DFT results

crystal & case & functional & remark & activation energy [eV] \\
\hline
hydroxylated α-cristobalite SiO2(101) (single silanols, 4.9 OH/nm²) & reaction O-Zr(NEtMe)3* → O-Zr(NEtMe)(NMeCHMe)* + HNEtMe (hydrogen transfer between ligands; following O-H* + Zr(NEtMe)4 → O-Zr(NEtMe)3* + HNEtMe; the grafted Zr is bonded to one O and one OH of the surface), cell area 1.63 nm² & RPBE//r2SCAN+rVV10 & not checked against measurements & 1.39 \\